compound; system; functional; remark; result
chain-C6 adsorbed on Al-terminated Al3Ta(110); chain-C6: a chain of bare carbon atoms; rev-vdW-DF2; -; "adsorption-induced work function change at a coverage of one adsorbate per 1.4 nm² 0.28 eV; maximum harmonic vibrational wavenumber of the adsorbate 1616 1/cm"
amorphous mixed oxide of indium, gallium and zinc in the atomic proportions 4:2:3; "O atom (bonded to 2 In and 1 Ga; 3.96 Å from the defect) at interstitial H (charge -1; as H on metal; nearest metals In at 1.9 Å, In at 1.9 Å, Ga at 2.8 Å, Ga at 2.9 Å and In at 3.2 Å)"; r²SCAN; "such values missed their lab check; a learned potential made the glass; usually not the lowest form at this charge"; "NQCC C_Q for ¹⁷O 4.91 MHz; electric field gradient asymmetry parameter 0.15"